When those unreacted N-H bonds that were held in place (21 per cell) around the step N-H* + RuCp2 → N-Ru(C5H5)* + CpH on (0001) face of beta-Si3N4 carrying 6.0 NH2 sites and 6.0 NH sites per nm² (simulation cell of 1.5 nm²) is calculated with finite-field PBEsol (remark: not checked against measurements; the product may have lower forms; each bond is taken as a local mode), the summed infrared intensity of their stretches (after the step, field normal to the surface) is 175 km/mol.
When those unreacted O-H bonds that were held in place (5 per cell) around the step O-HfCl3* + H2Se → O-HfCl2(SeH)* + HCl (earlier: HfCl4 binds at O-H and loses Cl as HCl) on (101) surface of α-cristobalite SiO2 with 4.9 Q³ silanols/nm² (simulation cell of 1.6 nm²) is calculated with finite-field PBEsol (remark: not checked against measurements; each bond is taken as a local mode), the summed infrared intensity of their stretches (before the step, field normal to the surface) is 162 km/mol.